Ca4Se5Sr2Te [C2]; r2SCAN meta-GGA; average distance from Te to its 6 nearest neighbors: 3.155 Å; average distance from Se to its 6 nearest neighbors: 3.048 Å